First-principles data

* ZrAsTe (Immm): r2SCAN+rVV10 modulus of rigidity (G) 47 GPa, Young's modulus 116 GPa
* Y<sub>4</sub>In<sub>2</sub>O (I4/mmm): DFT (r2SCAN) luminous transmittance in daylight (10 nm film) 39 %, localized surface plasmon resonance quality factor −ε<sub>1</sub>/ε<sub>2</sub> at 633 nm 0.15, reflectance at 633 nm 51 %, polarization-dependent reflectance difference (633 nm) 5 points, average interband ε<sub>2</sub> from 800 to 2500 nm 31.2, spectrally averaged (700–1350 nm) volume-normalised absorption of a small nanosphere in water 5.7 μm² per μm³
* BeAl<sub>2</sub>SiN<sub>4</sub> (I-4): hybrid DFT (HSE06) volume 9 Å^3/atom
* Bi<sub>2</sub>Si<sub>3</sub>O<sub>9</sub> (P6<sub>3</sub>/m): HSE06, of the electrons alone, at long wavelengths linear birefringence 0.052, RI 1.789
* Sr6SnO8 (Fm-3m): DFT (r2SCAN) density 4.93 g/cm3, energy relative to the most stable decomposition products 31 meV/atom, cohesive energy of the solid 5.24 eV per atom
* Al<sub>8</sub>BC<sub>5</sub> (Cm): linear response in r2SCAN electron-phonon coupling constant λ 0.34
* Ga2SiS (I-42d): r2SCAN, harmonic min ω<sub>opt</sub>(Γ) (r2SCAN, < 0 if imaginary) 85 1/cm, r2SCAN maximum zone-center phonon frequency without the nonanalytic correction 412 1/cm, lowest wavenumber of the cell-doubling phonons calculated with r2SCAN (negative if imaginary) 68 1/cm, frequency of the most unstable phonon mode from r2SCAN (negative, or 0 if all modes are stable) 0 1/cm, highest lattice vibrational frequency from the r2SCAN meta-GGA 418 1/cm, avg. phonon freq. (DFT, r2SCAN) 224 1/cm
* Y<sub>3</sub>GeN (P4/mbm): DFT (PBEsol) enthalpy of formation -1.1 eV per atom